| Compound | System | Functional | Remark | Result |
|---|---|---|---|---|
| gaseous AlH2I | name: dihydridoiodoaluminium | ωB97X-D3(BJ) | - | zero-point energy 0.384 eV |
| gaseous AlEt3 | name: triethylaluminium | ωB97X-D3(BJ) | - | zero-point energy 5.287 eV |
| gaseous ScCl3(NHMe2) | name: trichloro(dimethylamine)scandium | ωB97X-D3(BJ) | - | zero-point energy 2.721 eV |
| gaseous RhH(OAc)2⁻ | doublet, anion of: bis(acetato)hydridorhodium | ωB97X-D3(BJ) | - | zero-point energy 2.984 eV |
| gaseous CaMe | name: methylcalcium | ωB97X-D3(BJ) | - | zero-point energy 0.889 eV; smallest harmonic wavenumber 365 1/cm; highest harmonic vibrational frequency 3055 1/cm |
| gaseous SnCl2(NMe3)⁻ | doublet, in loosely held pieces, anion of: dichloro(trimethylamine)tin | ωB97X-D3(BJ) | - | zero-point energy 3.357 eV |
| gaseous WClBr4⁺ | singlet, cation of: tetrabromochlorotungsten | ωB97X-D3(BJ) | - | zero-point energy 0.146 eV; smallest harmonic wavenumber 33 1/cm; highest harmonic vibrational frequency 417 1/cm |
| gaseous Rh(CO)3(NO) | name: tricarbonyl(nitrosyl)rhodium | ωB97X-D3(BJ) | - | zero-point energy 0.855 eV |
| gaseous RhBr4 | name: rhodium tetrabromide | ωB97X-D3(BJ) | - | zero-point energy 0.093 eV; smallest harmonic wavenumber 44 1/cm; highest harmonic vibrational frequency 327 1/cm |
| gaseous InCl3(thf)⁻ | doublet, in loosely held pieces, anion of: trichloro(tetrahydrofuran)indium | ωB97X-D3(BJ) | - | zero-point energy 3.308 eV |
| gaseous InH2(iPr) | name: dihydrido(isopropyl)indium | ωB97X-D3(BJ) | - | zero-point energy 2.849 eV |
| gaseous NFBr⁻ | triplet, in loosely held pieces, anion of: bromofluoronitrogen | ωB97X-D3(BJ) | - | zero-point energy 0.081 eV |
| gaseous Mo(O2CH)⁻ | septet, anion of: (formato)molybdenum | ωB97X-D3(BJ) | a ground state's spin is unsure | zero-point energy 0.608 eV; smallest harmonic wavenumber 86 1/cm; highest harmonic vibrational frequency 2877 1/cm |
| gaseous Mo(NH3) | name: amminemolybdenum | ωB97X-D3(BJ) | a ground state's spin is unsure | zero-point energy 1.001 eV; smallest harmonic wavenumber 214 1/cm; highest harmonic vibrational frequency 3617 1/cm |
| gaseous GaClBr2⁺ | doublet, cation of: dibromochlorogallium | ωB97X-D3(BJ) | - | zero-point energy 0.085 eV |
| gaseous InBr3(thf) | name: tribromo(tetrahydrofuran)indium | ωB97X-D3(BJ) | - | zero-point energy 3.332 eV |
| gaseous [NbF5]2 | name: niobium pentafluoride dimer | ωB97X-D3(BJ) | - | zero-point energy 0.667 eV |
| gaseous ZrCp(NH2)2⁺ | singlet, cation of: diamido(cyclopentadienyl)zirconium | ωB97X-D3(BJ) | - | zero-point energy 3.682 eV |
| gaseous SiMe(vinyl) | name: methyl(vinyl)silicon | ωB97X-D3(BJ) | - | zero-point energy 2.130 eV |
| gaseous Cd(OH)2⁻ | doublet, anion of: dihydroxocadmium | ωB97X-D3(BJ) | - | zero-point energy 0.649 eV; smallest harmonic wavenumber 105 1/cm; highest harmonic vibrational frequency 3874 1/cm |
| gaseous Zn(OH)(iPr-amd)⁻ | doublet, anion of: (N,N'-diisopropylacetamidinato)(hydroxo)zinc | ωB97X-D3(BJ) | the ion is at best metastable | zero-point energy 6.971 eV |
| gaseous Ru(C6H6)(C4H6)⁺ | doublet, cation of: (benzene)(butadiene)ruthenium | ωB97X-D3(BJ) | - | zero-point energy 5.268 eV |
| gaseous CHBr3⁺ | doublet, rearranged, cation of: tribromomethane | ωB97X-D3(BJ) | - | zero-point energy 0.497 eV; smallest harmonic wavenumber 149 1/cm; highest harmonic vibrational frequency 3214 1/cm |
| gaseous Ga(EtCp)Me2 | name: (ethylcyclopentadienyl)dimethylgallium | ωB97X-D3(BJ) | - | zero-point energy 5.792 eV |